Calculated properties

According to LDA, the (110) facet of Ti2Ag (space group I4/mmm) (film thickness 4.0 Å) has an E_surf of 2.02 J m-2. At the PET-OMat-S (machine-learned potential) level, the (010) surface of NiCuAl2 (space group Cm) (8.7 Å film) shows an E_surf of 1.72 J m-2.